{"formula": "Cs15AgPd8I16Cl32", "sg": "Imm2", "xc": "HSEsol", "V/N [A^3/atom]": 32.7}